Computed values

## amorphous Si3N4 substrate covered with NH2 at 4.3 per nm² and NH at 4.3 per nm², etch step (*N)SiF3 + HF(g) → *NH + SiF4(g) (HF breaking the last Si-N back bond, with a neighbouring group of the surface as the proton's relay; once the site has reacted with 2 HF), four-coordinate Si site, Si-F = 1.58/1.58/1.58 Å and Si-N = 1.67 Å in the initial state, 1.67 Å bond dissociates, 1.16 nm² periodic cell
r²SCAN+rVV10 results
remark: one patch of a glass that a learned potential made; one site of one small amorphous model; the surface is metastable, as it has a lower form
zero-point correction to the activation barrier (from an intermediate): -0.17 eV
ΔE_ZPE of the transition state vs. separated reactants: -0.03 eV
zero-point energy correction to the adsorption energy prior to reaction: 0.07 eV

## (111)-oriented germanium in which every top surface atom carries one H atom, etch step (*Ge)SiCl3 + HF(g) + H2O(g) → *GeH + H2O(g) + SiCl3F(g) (HF breaking the last Si-Ge back bond, with H2O as the proton's relay), 1.25 nm² supercell
r²SCAN+rVV10 results
ZPE correction to the activation energy from the adsorbed state: 0.00 eV
ΔE_ZPE of the transition state vs. separated reactants: 0.14 eV
ZPVE correction to ΔE_coads of the two molecules in the pre-reaction state: 0.15 eV
ΔE_ZPE (separated reactants → separated products): 0.01 eV

## otherwise clean Si(001)-2×1, reaction AlCl2* → AlCl* + Cl* (decomposition of an adsorbed fragment; the group's Cl moves to a surface Si atom that is three or more bonds from its site) at neighbouring atoms of two dimers in one row (Si-AlCl2 and Si-Cl), 2.36 nm² cell
r²SCAN+rVV10 results
remark: the surface rearranged as it relaxed
ZPE correction to the forward activation energy: 0.02 eV
zero-point correction to the reaction energy: 0.02 eV

## α-cristobalite SiO2(101) with a single-silanol surface concentration of 4.9 × 10¹⁴ cm⁻², reaction O-H* + SiMe(NMe2)3 → O-SiMe(NMe2)2* + HNMe2 (first ligand exchange), 1.63 nm² surface cell
r²SCAN+rVV10 results
zero-point energy correction to the activation barrier from the adsorbed state: 0.10 eV
change in zero-point energy from the separated reactants to the transition state: 0.12 eV
ZPE correction to the pre-reaction adsorption energy: 0.02 eV
ZPE contribution to ΔE_rxn (separated products relative to separated reactants): 0.01 eV